DFT results

We ran DFT-r2SCAN on the (100) surface of monoclinic RuAsSe in P21/c, #14 (11.2 Å thick) and found that its nearest-neighbor distance averaged over all atoms is 2.406 Å, its film thickness measured between the outermost atomic centers is 9.324 Å and its shortest interatomic distance is 2.340 Å.
We ran DFT-HSE06 on the (11-20) surface of rhombohedral Sc2GeTe in R3m, #160 (4.0 Å thick) and found that its computed E_g (direct) is 0.513 eV.
When silver on the copper site in hexagonal Cu3Ge in P63/mmc, #194 (1-in-18 replacement) is calculated with DFT-HSE06, the substitutional energy is 0.54 eV.
We ran DFT-PBEsol on hexagonal NaICl2 in P63/mmc, #194 and found that its mean atomic volume is 31.9 Å³ per atom.
When tetragonal MgY2CoC in P4/mmm, #123 is calculated with PET-OMat-S (machine-learned potential), the heat of formation is -0.25 eV/atom.
We ran DFT (LDA) on Br substituting for S (next to 4 Zn) in MgZn2S3 in P31m (1 in 18) (remark: doubtful: it includes the strain energy of another functional's geometry) and found that its substitutional energy is 1.89 eV.
We ran HSE12s on the neutral hydrogen interstitial in tetragonal Ba2Au4Zn3Ga in P-4m2, #115 (30-atom simulation cell) and found that its electronic density of states near the Fermi level (within about 0.4 eV) is 0.385 states/eV per atom.
We ran DFT-r2SCAN on the (110) surface of tetragonal Ta3W4Cr in P4/mmm, #123 (4.5 Å thick) and found that its electronic density of states near the Fermi level (within about 0.2 eV) is 1.283 states/eV per atom.
When a neutral Bi-on-Ti antisite (site 2 of 2) in Ti4InBiN2 in P-6m2 (32-atom cell) is calculated with mBEEF, the electronic density of states near the Fermi level (within about 0.4 eV) is 0.600 states/eV per atom.
When fluorine on the oxygen site (site 2 of 2) in monoclinic NaFeO2 in Pc, #7 (1-in-16 replacement) is calculated with PBEsol+DMFT, the largest long-lived d-shell local moment in the paramagnetic state is 4.700 μ_B and the maximum instantaneous local moment of a d shell is 4.728 μ_B.
When hexagonal Ti3Ru2Sn3 in P-62m, #189 is calculated with DFT-PBEsol, the mean atomic volume is 17.4 Å³ per atom.
When the (100) surface of VPd5 in Cmmm (7.7 Å film) is calculated with DFT-PBEsol, the magnetization M is 0.10 Bohr magnetons per atom.
When In8BiAs9 in R3m (far pair) is calculated with DFT (LDA), the highest spin moment of any atom is 0.000 μ_B.
When neutral antisite aluminum on the lanthanum sublattice in cubic La6Al2O in Fm-3m, #225 (36-atom simulation cell) is calculated with DFT-PBEsol, the electronic density of states near the Fermi level (within about 0.4 eV) is 1.050 states/eV per atom.
We ran DFT-HSE06 on tetragonal LiCu2TaS4 in P-42m, #111 and found that its computed energy band gap is 2.92 eV.
We ran DFT-r2SCAN on monoclinic Sr4Ca3Au2 in C2/m, #12 and found that its electronic density of states near the Fermi level (within about 0.2 eV) is 0.905 states/eV per atom.
We ran DFT-HSE06 on tin on the vanadium site in orthorhombic Ca3VN3 in Cmcm, #63 (1-in-4 replacement) (remark: doubtful) and found that its computed largest gap near E_F is 0.819 eV.
When the (110) surface of tetragonal Sr4CaO5 in I4/m, #87 (5.6 Å thick) is calculated with DFT-HSE06, the surface energy is 0.95 J m-2.
When Fe3Al5 in P4/mmm is calculated with SCAN+rVV10, the electronic density of states near the Fermi level (within about 0.2 eV) is 0.349 states/eV per atom.
We ran DFT-r2SCAN on a neutral vacant copper site (site 3 of 3) in monoclinic NiCu3 in C2/m, #12 (32-atom simulation cell) and found that its mean outward relaxation of the nearest neighbours around the defect is -0.031 Å and its maximum change in position of a host atom is 0.050 Å.
We ran mBEEF on Pd substituting for Ti (11-fold site) in Ti in P6/mmm (1 in 36) (remark: doubtful: it includes the strain energy of another functional's geometry) and found that its substitutional energy is -0.71 eV.
When the neutral nitrogen interstitial in tetragonal Y3TiGa12 in P4/mmm, #123 (32-atom simulation cell) is calculated with DFT (LDA), the electronic density of states near the Fermi level (within about 0.4 eV) is 0.415 states/eV per atom.
When bismuth on the tin site in orthorhombic CaSnO3 in Pnma, #62 (1-in-8 replacement) is calculated with mTASK, the M_tot per cell is 1 μ_B and the highest spin moment of any atom is 0.207 μ_B.
When the (100) surface of HfTaN in P4/nmm (6.5 Å film) is calculated with DFT-PBEsol, the electron work function is 3.46 eV.
We ran DFT-PBEsol on the (100) surface of tetragonal RuPt4Pd3 in I4/mmm, #139 (9.7 Å thick) and found that its electron work function is 5.42 eV.
When titanium on the iridium site in pyrite-type IrO2 (1-in-16 replacement) is calculated with DFT-r2SCAN, the electronic density of states near the Fermi level (within about 0.4 eV) is 0.561 states/eV per atom.
We ran DFT-r2SCAN on nitrogen on the carbon site (site 6 of 7) in rhombohedral Ti2Si5C7 in R3m, #160 (with 14.3% nitrogen) and found that its a-axis length is 3.129 Å, its unit cell dimension c is 54.38 Å, its avg. dopant–NN distance (4 neighbors) is 1.935 Å and its change in average atomic volume is -1.193 %.
When the (0001) surface of rhombohedral Ti2Pt3Zn2 in R-3m, #166 (19.9 Å thick) is calculated with DFT-HSE06, the electron work function is 4.42 eV.
When L12 NbRu3 in Pm-3m is calculated with DFT-PBEsol, the mean atomic volume is 14.3 Å³ per atom.
When tetragonal RbAuS2 in P4/mbm, #127 is calculated with PET-OMat-S (machine-learned potential), the bulk modulus B is 24 GPa.
We ran DFT-r2SCAN on gallium on the indium site in tetragonal YScInAl in P4mm, #99 (1-in-8 replacement) and found that its substitutional energy is -0.08 eV.
We ran OFR2 on orthorhombic V2MnSi6 in C222, #21 and found that its magnetization M is 0.10 Bohr magnetons per atom.